Computed values

Calculations on rhombohedral ErBiO₃ (space group R3c) with HSE06, on the structure from r2SCANh, of the electrons alone, at long wavelengths yield an index of refraction calculated with HSE06 of 2.126 and a HSE06 birefringence of 0.027.
With DFT-r2SCAN, we obtain for monoclinic Li₂SnSe₃ (space group Cc) an incompressibility of 28 GPa.